Computed values

Within r²SCAN+rVV10, NbCoSi [Pnma, No. 62] is found to have a V/N of 13.1 Å3/atom.